orthorhombic SrPbO3 (space group Pnma), (010) surface by DFT (r2SCAN) -> E_surf 1.05 J/m²
Ca4As2Se (space group I-42d), (100) surface by DFT (r2SCAN) -> E_surf 0.68 J/m²
Cd2ZnTe3 (space group Cc), (33-1) surface by DFT (r2SCAN) -> E_surf 0.28 J/m²
Ba8In8O19 (space group Cm), (13-1) surface by DFT (r2SCAN) (remark: may be polar) -> E_surf 0.99 J/m²
Pd3Cu3Ga2 (space group Pmmm), (111) surface by DFT (r2SCAN) -> E_surf 1.49 J/m²
Ta3Cr3N (space group Fd-3m), (331) surface by DFT (r2SCAN) -> E_surf 2.86 J/m²
MgZn2Te3 (space group Cc), (13-3) surface by r2SCAN+rVV10 -> E_surf 0.44 J/m²
NiAs-type vanadium phosphide, (20-21) surface by r2SCAN+rVV10 -> E_surf 2.17 J/m²
PdCd4 (space group Im-3m), (110) surface, another cut by DFT (r2SCAN) -> E_surf 0.80 J/m²
KCuZrSe3 (space group Cmcm), (010) surface by DFT (r2SCAN) -> E_surf 0.30 J/m²
CuIn3P2Te2 (space group Fmm2), (113) surface by DFT (r2SCAN) -> E_surf 0.55 J/m²
monoclinic Co4Al13 (space group C2/m), (100) surface, no spin by DFT (r2SCAN) -> E_surf 1.45 J/m²
SrCo7Pd24 (space group Pm-3m), (100) surface by DFT (r2SCAN) -> E_surf 1.40 J/m²
AlGeP (space group P3m1), (11-21) surface by r2SCAN+rVV10 (remark: may be polar) -> E_surf 1.28 J/m²
CaPd2Au3 (space group P6/mmm), (30-31) surface by DFT (r2SCAN) -> E_surf 1.12 J/m²
Hf4AlP (space group I422), (112) surface by r2SCAN+rVV10 -> E_surf 2.43 J/m²
Ta4MoFe (space group P4/mmm), (116) surface by DFT (r2SCAN) -> E_surf 3.05 J/m²
BaAlBO4 (space group Cm), (001) surface by DFT (r2SCAN) (remark: may be polar) -> E_surf 1.12 J/m²
ordered ZnGe0.125Si0.875Sb2 (space group I-4), (110) surface by DFT (r2SCAN) -> E_surf 0.78 J/m²
LuAg16In7B8S32 (space group I-4), (102) surface by DFT (r2SCAN) -> E_surf 0.40 J/m²
Y15ScAu16 (space group Fm-3m), (110) surface by DFT (PBEsol) -> E_surf 1.11 J/m²
Sc3AsTe2 (space group R-3m), (01-15) surface by r2SCAN+rVV10 -> E_surf 0.96 J/m²
Na2PtS2 (space group Cmc2_1), (021) surface by r2SCAN+rVV10 -> E_surf 0.56 J/m²
Ag3Au4 (space group Immm), (110) surface by DFT (r2SCAN) -> E_surf 0.91 J/m²